Computed values

CaCu2Zn3 in P6/mmm | DFT-PBEsol (remark: without LO-TO splitting) | highest phonon wavenumber at q = 0 (without LO–TO splitting) 251 cm-1
ordered Sc0.5Ga0.5YN2 in Cmmm, No. 65 | DFT-PBEsol (remark: without LO-TO splitting) | highest phonon wavenumber at q = 0 (without LO–TO splitting) 641 cm-1